| formula | system | theory | remark | result |
|---|---|---|---|---|
| the gas-phase dissociative electron attachment e⁻ + Ti(NH2)2(NMe2) → Ti(NH2)(NMe2) + NH2⁻ | - | r2SCAN-D4//ωB97X-D3(BJ) | not checked against measurements; a structure keeps a stray imaginary mode | thermochemical threshold E_th(0 K) 3.45 eV |
| RuF on C-precovered Ru(0001) (3.9 C/nm²) | lateral cell area: 1.02 nm² | RPBE//rev-vdW-DF2 | the same calculation in rev-vdW-DF2 missed its lab check on clean surfaces; the search may have missed a lower arrangement of the layer | formation energy relative to Ru(s), HF(g) and H2(g) 0.37 eV; change in adsorption energy relative to the clean surface (positive = weaker binding) 0.11 eV |
| aqueous [Pd(NH3)2(H2O)2]²⁺ | square planar, singlet | B3LYP-D4/C-PCM with no outer waters | - | Pd–NH3 bond length 2.023 Å; palladium–water bond length 2.091 Å |
| CH3CH2O adsorbed on Cu(111) | - | rev-vdW-DF2 | - | Bader charge on the adsorbate (net) -0.55 e; work function shift on adsorption at 1 adsorbate per 0.9 nm² -0.59 eV; maximum harmonic vibrational wavenumber of the adsorbate 3007 cm⁻¹ |